First-principles data

P42/nmc Sr:HfO2 (6.25% Sr on the cation sublattice, 3.12% compensating V_O on the O sublattice, dopants filling adjacent (010) cation planes in sequence, indexed in the polar-phase cell), relaxed lattice, Hf30Sr2O62 simulation cell; PBEsol (remark: the same calculation in r2SCAN+rVV10 missed its lab check; the tetragonal cell is distorted, and is tetragonal only on average); εr^S (static, mean) 31.4; smallest principal component of the clamped static dielectric tensor 25.7; intermediate principal low-frequency dielectric constant at constant strain, ionic plus electronic 27.7; greatest principal value of the static relative permittivity tensor at zero strain change 41.0
gaseous Si(nBu)Cl3, name: butyltrichlorosilane; r2SCAN-D4//ωB97X-D3(BJ) (remark: this method's mean absolute error is over its lab check's limit); EA_adiab 0.47 eV
gas-phase dissociation Rh(C5Me5)(CO)⁻ → Rh(CO)⁻ + C5Me5; ωB97M-V//ωB97X-D3(BJ) (remark: not checked against measurements); E_diss at 0 K 3.12 eV
O-doped Cu(111) (one substitutional dopant, site 4.1 Å below the surface), relaxed O position: off-site; r2SCAN+rVV10 on rescaled rev-vdW-DF2 geometries (remark: the same calculation in rev-vdW-DF2 missed its lab check on pure metals); O-for-Cu substitutional energy with μ(O) = E(H2O, gas) − E(H2, gas) and μ(Cu) = E(solid Cu) per atom 2.67 eV
alpha-aluminum trifluoride, chromium incorporated on the aluminum sublattice; r2SCAN with HSE06 band edges (remark: the carriers may be the host's own; a charge may not be stable; a further charge may be stable; this method missed its lab check); highest thermodynamically stable charge state 2 e
4-atom W cluster on the Al(111) surface, no chemical reaction with the support; PBEsol (remark: the same calculation in r2SCAN+rVV10 missed its lab check; rests on an intact structure that is metastable against reacting with the surface); energy of the heaped or upright form less the flat-lying form 0.87 eV
pristine RuAl (110) facet, surface Ru atom (bonded to 6 Al and 4 Ru, and to Hf and I of the adsorbate; 0.1 Å above the adsorbate-free surface's top heavy atom; one of 2 alike) beside intact adsorbed HfI4, surface coverage 1.00 nm⁻²; r2SCAN+rVV10 (remark: partly dissociated, with a bond stretched by over 18%); smallest bonded Ru–Al distance 2.57 Å; d_max(Ru–Al) 2.68 Å; shortest Ru-Ru bond distance 2.74 Å; longest Ru–Ru bond 3.14 Å; r(Ru_surf–Hf_ads) 2.52 Å; r(Ru_surf–I_ads) 2.86 Å
wurtzite GaN(0001) capacitor with Ti(0001) electrodes under short-circuit boundary conditions, 8 cation planes thick, hcp Ti strained to fit the film, single domain, planes counted from the interface that the polarization points away from; r2SCAN+rVV10 (remark: not checked against measurements; an electrode reconstructed; an interface reacted); average atoms-in-molecules (AIM) charge per cation in cation layer 7 1.40 e; average atoms-in-molecules (AIM) charge per cation in cation layer 8 -0.19 e
perovskite-phase SrTiO3 with Ba occupying 4 of the Sr sites in 8 formula units, one quasi-random cell, (001) film clamped to the lattice of LaNiO3, space group P42mc; HSE06 on r2SCAN+rVV10 geometries (remark: not checked against measurements; functionals give different forms of the perovskite cell; for one orientation of the dopants); calculated VBM–CBM gap 3.53 eV
reaction Ta((CH3)3CN)(N(CH3)2)* → Ta(N(CH3)2)* + (CH3)3CN* on Si-terminated TaSi2(10-12); optB88-vdW//rev-vdW-DF2 (remark: the same calculation in rev-vdW-DF2 missed its lab check); transition-state energy relative to the adsorbed reactant 1.56 eV
Ti adatom on Al/Ti-terminated L10 TiAl(101), surface reconstruction not considered; PBEsol (remark: the same calculation in r2SCAN missed its lab check on pure metals' adatoms; uses lower magnetic states in which it wasn't relaxed); migration barrier along [010] 0.33 eV; activation energy for diffusion along [010] (formation + migration), stoichiometric crystal at 300 °C 1.55 eV; hopping barrier across [010] 0.73 eV; Q⊥ (E_f + Em) for diffusion perpendicular to [010], stoichiometric crystal at 300 °C 1.95 eV
wet-etch step in which aqueous F⁻ breaks the Si-O bond of the SiO2 cluster model Si(OH)F2-OSiH3, associative attack at 1 molar etchant, with 6 more water molecules included explicitly; ωB97M-V/SMD//B3LYP-D4 (remark: this method missed its lab check); electronic energy of INT3 (adduct) relative to the separated reactants -40.3 kJ mol⁻¹; TS4 electronic energy for the H-transfer step referenced to the reactants at infinite separation -40.4 kJ mol⁻¹; ΔEel for separated reactants → Int4 (adduct) -52.2 kJ mol⁻¹; Eel(TS5, Si–O cleavage) − Eel(separated reactants) -44.8 kJ mol⁻¹; relative electronic energy of the product complex (separated reactants set to zero) -79.4 kJ mol⁻¹
hydroxyl-covered wurtzite ZnO(0001) (bridging OH coverage 5.6 nm⁻²), butanethiol adsorbed, 1.08 nm² surface unit cell; r2SCAN+rVV10 (remark: not checked against measurements; includes a rearrangement of the surface; the polar slab has an unscreened field); molecular adsorption energy (negative if bound) -0.95 eV
HfF4 in the amorphous phase, reaction Hf* + 4 F* + 4 HI(g) → Hf vacancy + HfI4(g) + 4 HF(g) at a top Hf atom (originally bonded to 6 F), surface unit cell of 1.39 nm²; r2SCAN+rVV10 (remark: this method missed its lab check on which materials etch; one site of one small amorphous model); net reaction energy per atom removed 4.30 eV
hydroxylated monoclinic HfO2(-111) with 2.3×10¹⁴ cm⁻² terminal and 2.3×10¹⁴ cm⁻² bridging OH groups, reaction (O)2Hf(C5H5)(NMe2)* + H2O → (O)2Hf(C5H5)(OH)* + HNMe2 (co-reactant's ligand exchange; following O-H* + HfCp(NMe2)3 → O-Hf(C5H5)(NMe2)2* + HNMe2 and then O-H* + O-Hf(C5H5)(NMe2)2* → (O)2Hf(C5H5)(NMe2)* + HNMe2; the grafted Hf is bonded to three O of the surface), surface cell area 1.31 nm²; r2SCAN+rVV10 (remark: not checked against measurements); binding energy before reaction (negative if bound) -1.30 eV; net reaction energy including product desorption, from separated reactants to separated products -0.58 eV; ΔE_rxn from the separated reactants to the separated products, at the most favourable site found -0.72 eV; reaction energy ΔE, separated reactants → adsorbed products (before desorption) -1.87 eV; energy needed to release the adsorbed product into the gas phase 1.29 eV
elementary step CH3NH2* → CH3* + NH2* on IrAl(110) with mixed Al/Ir termination; rev-vdW-DF2 (remark: this method missed its lab check); transition-state energy relative to the adsorbed reactant 2.18 eV; ETS − E(gas-phase reactant) 1.04 eV